First-principles data

Compound & Case & Functional & Remark & Minimum bond distance r$_{min}$(Mo–Mo) [Å] & Mo-Mo bond length (max) [Å] & Bond length between surface Mo and adsorbate S [Å] \\
\hline
uncovered (110) face of molybdenum & surface Mo atom (bonded to 10 Mo, and to S of the adsorbate; 0.1 Å above the adsorbate-free surface's top heavy atom; one of 2 alike) beside intact adsorbed MeSH, coverage 0.89 per nm² & r2SCAN+rVV10 & at best metastable, as a reacted form is lower & 2.68 & 3.16 & 2.44 \\